Calculated properties

| Compound | System | Functional | Remark | Result |
|---|---|---|---|---|
| freestanding (101)-oriented tetragonal ZrO2 (P42/nmc) thin film with a thickness of 6 cation layers | indexed on a 3.6 × 3.6 × 5.2 Å cell, bare, doped with 1 La for Zr and 1 F for O per 45 Å² cell, dopants in the middle layers | r²SCAN on r²SCAN+rVV10 geometries | not checked against measurements | solution energy of La taking up hexagonal La2O3 and HF and giving off monoclinic ZrO2 and H2O -0.784 eV per La; magnitude of the doping-induced change in the vacuum-level step 0.22 eV |
| unsupported (110) slab of rutile TiO2 (space group P42/mnm) containing 6 cation layers | unpassivated slab, 2×1 in-plane supercell, 2 La in place of Ti and 1 missing O per 38 Å², dopants in the second cation plane | one-shot HSE06 on r²SCAN+rVV10 orbitals and geometries | not checked against measurements | solution energy (taking up hexagonal La2O3 and giving off rutile TiO2) 0.325 eV per La |
| a free-standing (111) film of 6 cation layers cut from polar orthorhombic (Pca21) HfO2 | polar axis c, with 1 × (OH⁻ added on the positive face and H⁺ added on the negative face), doped with 1 La for Hf and 1 interstitial H per 45 Å² cell, dopants in the outermost cation layer at the polarization's positive face | PBEsol on r²SCAN+rVV10 geometries | not checked against measurements; includes a lasting rearrangement of the host | energy to dissolve hexagonal La2O3 along with H2O in the host and precipitate monoclinic HfO2 -2.157 eV per La |
| unsupported (111) nanosheet comprising 6 cationic layers of orthorhombic Pca21-Hf0.5Zr0.5O2 | P along c, Hf/Zr alternating planes, 1×2, +P face capped with 2 OH⁻ and −P face with 2 H⁺, 2×La_Hf and 1×V_O per 91 Å² cell, dopants in the topmost cation layer at the OH⁻-capped +P face | LDA on r²SCAN+rVV10 geometries | not checked against measurements; includes a lasting rearrangement of the host | La dissolution energy from hexagonal-phase La2O3, with monoclinic HfO2 as by-product -1.701 eV per La |